[ωB97M-V//ωB97X-D3(BJ)] gaseous TiCl3Br, name: bromotrichlorotitanium: Ti 3d weight in the excess-electron MO of the relaxed anion = 72 %, Cl 3p weight in the excess-electron MO of the relaxed anion = 14 %, Br 4p weight in the excess-electron MO of the relaxed anion = 6 %, fraction of the relaxed anion's excess-electron orbital outside the occupied free-atom shells = 8 %, root-mean-square orbital radius r_rms of the excess electron (relaxed anion) = 1.3 angstrom